Task: estimate the r2SCAN+rVV10 result for coherently strained W on Fe(100).
Answer: misfit strain εm of the film, referenced to its own bcc (100) (tensile positive) -9.7 % and ε∥ relative to fcc (100) at the same atomic volume (+ tensile, − compressive) 1.4 %

Q: What does ωB97M-V/SMD//B3LYP-D4 give for HF-induced Ge-Ge bond breaking in Ge(GeH3)(OH)2-GeH3 (a germanium cluster model) in water (3 additional explicit H₂O, etchant at 1 mol L⁻¹, associative reaction path) (remark: this method missed its lab check)?
A: The ΔE_elec of the reactant complex vs. separated reactants is -42.5 kJ mol⁻¹, the electronic energy of TS1 (Ge–F bond formation and 2 H transfers) relative to the separated reactants is 5.6 kJ mol⁻¹, the electronic energy of the first intermediate (adduct) relative to the separated reactants is -1.4 kJ mol⁻¹, the Eel(TS2, Ge–Ge breaking) − Eel(separated reactants) is 69.5 kJ mol⁻¹, the INT2 electronic energy relative to infinitely separated reactants (bond broken, new substituent on the central atom) is 69.5 kJ mol⁻¹ and the ΔE(TS3) vs. separated reactants (2 H transfers) is 91.7 kJ mol⁻¹.

Task: estimate the rev-vdW-DF2 result for the reaction Al(N(CH3)2)3* + TiCl4* → Al(N(CH3)2)3Cl* + TiCl3* on Al-terminated γ-TiAl(110) (remark: this method missed its lab check).
Answer: energy barrier measured from the isolated adsorbed reactants 1.07 eV

Q: What does r2SCAN + Landauer transport give for the asymmetric 33° grain boundary (-7 7 -2)/(-5 5 -6) in θ-CuAl2 (remark: this method missed its lab check on pure metals' clean boundaries; may depend on the cell's size)?
A: The area-normalized resistance is 1.41 fΩ m², the electron reflection coefficient R (mean), (-7 7 -2) side incidence is 56.5 %, the electron reflection coefficient R (mean), (-5 5 -6) side incidence is 58.3 % and the conductance per area from the Landauer formula is 0.4067 ×10¹⁵ S/m².

Task: estimate the ωB97M-V//ωB97X-D3(BJ) result for gaseous Cr(CO)2⁻ (anion of: dicarbonylchromium) (remark: a ground state's spin is unsure; spin-contaminated).
Answer: spin multiplicity of the ground state 4

Q: What does ωB97M-V/SMD//B3LYP-D4 with 12 explicit outer waters give for the aqueous-phase deprotonation step [LaF3(H2O)5] → [LaF3(OH)(H2O)3]⁻ + H2O + H⁺ (remark: this method missed its lab check; the method's mean absolute error on like measurements is 1.6 log units)?
A: The dissociation constant (pKa, 25 °C) is 14.3 and the ΔG° of reaction at 25 °C is 81.6 kJ mol⁻¹.

Q: What does r2SCAN meta-GGA give for Ti dopant at the fcc-Cu Σ7(111) twist GB (1 solute atom per 1.16 nm²) (remark: not checked against measurements)?
A: The surface segregation energy from a substitutional site in bulk Cu, solute left at its as-cleaved site (negative if bound) is 0.21 eV.

Q: What does r2SCAN+rVV10 give for F adatom on free-standing monolayer 2H-MoTe2 (remark: not checked against measurements)?
A: The formation enthalpy of the neutral defect with respect to F2(g) is -1.38 eV.

Q: What does r2SCAN ΔSCF on r2SCAN+rVV10 geometries give for a surface N atom (bonded to 3 Al, and to Al of the adsorbate; 1.7 Å below the adsorbate-free surface's top heavy atom) beside the adsorbed product of the step N-AlMe(OiPr)* + NH3 → N-Al(NH2)(OiPr)* + CH4 (earlier: AlMe2(OiPr) monomer binds at N-H and loses Me as CH4) on AlN(10-10) surface with every topmost Al capped by one NH2 and every topmost N by one H (surface coverage 1.08 nm⁻²) (remark: its lab check passed, but had no case like this; the product may have lower forms)?
A: The N 1s core-level binding energy (CLBE, from the surface's pre-adsorption vacuum level, aligned to one measured peak) is 400.99 eV, the EB(N 1s) − EB(substrate N 1s) is 0.12 eV, the initial-state N 1s chemical shift referenced to the substrate signal is -0.01 eV and the relaxation contribution to the N 1s chemical shift with respect to the substrate peak is 0.13 eV.

Q: What does RPBE//rev-vdW-DF2 give for the reaction acac* → CH3CCHC(CH3)O* + O* on Al-terminated RuAl(100) (acac: acetylacetonate) (remark: not checked against measurements)?
A: The reaction energy with each species adsorbed separately is -0.19 eV.

Q: What does r2SCAN meta-GGA give for an H atom (of a hydroxyl; nearest O at 0.992 and 1.70 Å; its O has Ga at 1.86 Å (which has 4 O), In at 2.19 Å (6 O)) at an O vacancy holding two H (charge +2; as one H on metal and a hydroxyl; the missing O was bonded to 1 In and 2 Ga; nearest metals Ga at 1.7 Å, Ga at 2.2 Å, In at 2.4 Å, In at 3.2 Å and Ga at 3.4 Å) in indium gallium oxide (amorphous, 3 In per 1 Ga) (remark: such values missed their lab check, which had only other elements; a learned potential made the glass; includes a lasting rearrangement of the glass)?
A: The ²H C_Q is 0.216 MHz and the EFG tensor asymmetry is 0.05.

Task: estimate the scalar-relativistic Hartree-Fock result for an isolated B⁰–As⁰ atom pair (lowest electronic state obtained, classical binary collision, repulsive part of the potential only, energy in the centre-of-mass frame) (remark: not checked against measurements).
Answer: σMT(E = 100 eV) 2.17 Å², σMT(E = 300 eV) 1.14 Å², σMT(E = 1000 eV) 0.519 Å² and σMT(E = 3000 eV) 0.206 Å²